First-principles data

La₂Ag₄Al₅ in Immm, orthorhombic by DFT-r2SCAN → Ag–Al nearest-neighbor distance 2.67 angstrom, La–Ag nearest-neighbor distance 3.18 angstrom
Tl₃HgZn₂F₉ in P-3m1, trigonal by DFT-r2SCAN → Zn–F nearest-neighbor distance 2.02 angstrom, Hg–F nearest-neighbor distance 2.29 angstrom, Tl–F nearest-neighbor distance 2.95 angstrom
BaCu₃Zn₂ in Cmcm, orthorhombic by DFT-r2SCAN → Cu–Zn nearest-neighbor distance 2.52 angstrom, smallest copper–copper separation d_min 2.55 angstrom, Ba–Cu nearest-neighbor distance 3.22 angstrom
NaLiThF₆ in P4₂nm, tetragonal by DFT-r2SCAN → Li–F nearest-neighbor distance 2.03 angstrom, Na–F nearest-neighbor distance 2.23 angstrom, Th–F nearest-neighbor distance 2.24 angstrom
Mg₂In₅ in C2/c, monoclinic by DFT-r2SCAN → Mg–In nearest-neighbor distance 3.12 angstrom, smallest indium–indium separation d_min 3.16 angstrom
β-LuAlB₄ by DFT-r2SCAN → smallest boron–boron separation d_min 1.71 angstrom, Al–B nearest-neighbor distance 2.27 angstrom, Lu–B nearest-neighbor distance 2.59 angstrom
NaLiHgSe₂ in C2/m, monoclinic by r²SCAN+rVV10 → Li–Se nearest-neighbor distance 2.50 angstrom, Hg–Se nearest-neighbor distance 2.54 angstrom, Na–Se nearest-neighbor distance 2.85 angstrom
CrNi₁₂Pt₃ in P4/mmm, tetragonal by DFT-r2SCAN → Cr–Ni nearest-neighbor distance 2.51 angstrom, smallest nickel–nickel separation d_min 2.51 angstrom, Ni–Pt nearest-neighbor distance 2.55 angstrom
Fr₂GdAgCl₆ in Fm-3m, cubic by r²SCAN+rVV10 → Gd–Cl nearest-neighbor distance 2.65 angstrom, Ag–Cl nearest-neighbor distance 2.71 angstrom, Fr–Cl nearest-neighbor distance 3.79 angstrom
BaSrAgBi in F-43m, cubic by r²SCAN+rVV10 → Ba–Ag nearest-neighbor distance 3.54 angstrom, Ba–Bi nearest-neighbor distance 3.54 angstrom, Sr–Ag nearest-neighbor distance 3.54 angstrom
Mg₂AgIn in I4/mmm, tetragonal by DFT-r2SCAN → Mg–Ag nearest-neighbor distance 3.01 angstrom, Mg–In nearest-neighbor distance 3.01 angstrom
Na₂Cu₂TeSe in P-6m2, hexagonal by DFT-r2SCAN → Cu–Se nearest-neighbor distance 2.46 angstrom, Cu–Te nearest-neighbor distance 2.46 angstrom, Na–Se nearest-neighbor distance 3.17 angstrom